First-principles data

HSE06 hybrid DFT predicts that S substituting for F in orthorhombic BaCa₂(CO₃)₂F₂ (No. 63) has a transition level above valence band (0/-1) of 3.06 eV and a transition level below conduction band (0/-1) of 3.72 eV.
r2SCAN meta-GGA predicts that the (100) surface plane of monoclinic NiRh₂Se₄ (No. 12) (top layer 2 Se, then Rh and, on the other side, top layer Ni, then 2 Se) has a mean surface energy of 0.63 J/m² and a mean tensile surface stress averaged over directions of 1.4 N/m.
r²SCAN+U predicts that the (101̄1) surface plane of trigonal BaMgNiF₆ (No. 163) (top layer F, then F and Mg, from the bulk band edges) has an ionization energy of 7.49 eV.
r²SCAN+rVV10 predicts that the (010) surface plane of monoclinic Y₆Bi₅Se (No. 12) (top layer Y₂Bi₂, then Y₂BiSe) has an outer atoms move out from slab middle (Y) of -0.28 Å and an outer atoms move out from slab middle (Bi) of 0.23 Å.
HSE06 hybrid DFT predicts that Be substituting for B neighboring a vacancy on the As sublattice in cubic boron monoarsenide (No. 216) (remark: Be_B–v_As can rearrange into a lower defect; v_As(+1) can rearrange into a lower defect) has a binding energy (positive if they attract) (Be_B(-1) + v_As(+1) → Be_B–v_As(0)) of 1.43 eV.
r2SCAN meta-GGA gives the (100) surface plane of cubic Zr₉Co₇In₁₄ (No. 225) (top layer half a layer of In, then Co) a tensile surface stress averaged over directions of 1.8 N/m.
r²SCAN with HSE06 band edges predicts that a vacancy on the Ge sublattice in trigonal BaGe₄O₉ (barium tetragermanate) (No. 150) (site 6g at 0.15 0.66 0.59) (remark: The perfect crystal gains by a distortion that a defect or a carrier set off in another calculation, so it is probably unstable at 0 K, and these numbers are for the undistorted form) has a zero phonon line (electron capture at charge +1) of 2.98 eV, a relaxation energy (electron capture at charge +1) of 1.12 eV, an emission peak if radiative (electron capture at charge +1) of 1.85 eV and an emission width at 300 K (electron capture at charge +1) of 0.69 eV.
r2SCAN meta-GGA gives the (111) surface plane of cubic TiMnIrGe (No. 216) (top layer Mn, then Ge) a work function of 3.58 eV.
r²SCAN+rVV10 gives a neutral vacancy on the Al sublattice in monoclinic BaAl₂As₂ (No. 14) (site 4e at 0.44 0.01 0.77, Al-rich) a unrelaxed formation energy of 3.11 eV and a change of net moment of 0.9 μB.
r²SCAN+rVV10 gives the (101̄3) surface plane of hexagonal La₂Fe₂I (No. 194) (top layer LaFe, then LaFe and I) a surface energy of 1.04 J/m2.
HSE06 hybrid DFT gives a vacancy of O next to a vacancy of Zr in monoclinic ZrO2 (P21/c) (remark: the host may rearrange around v_O–v_Zr(0)) a transition level above valence band (0/-2) of 1.65 eV and a transition level below conduction band (0/-2) of 3.56 eV.
r²SCAN with HSE06 band edges gives a vacancy on the Mg sublattice in orthorhombic Li₂Mg₂(SO₄)₃ (No. 60) a transition level above valence band (-1/-2) of 3.17 eV and a transition level below conduction band (-1/-2) of 4.59 eV.
r²SCAN with HSE06 band edges predicts that N on O's site in BaIn2O4 (P21/m) (site 2e at 0.15 0.25 0.07) (remark: further charges may be stable) has an emission width at 300 K (electron capture at charge 0) of 0.57 eV.
HSE06 hybrid DFT predicts that Bi on the Sb site in kyawthuite (bismuth antimonate) has a transition level above valence band (0/-2) of 2.86 eV and a transition level below conduction band (0/-2) of 1.44 eV.
HSE06 hybrid DFT predicts that the (11-2) surface of Na3CoO3 (P-1) (ending in Na over O, from the bulk band edges) has an ionization energy of 4.66 eV.
r2SCAN meta-GGA predicts that a dilute Ru solute in η2-CuAl (C2/m) (remark: it replaces Cu) has a heat of solution at saturation of 0.54 eV and a change of volume of 3.4 Å³ per solute atom.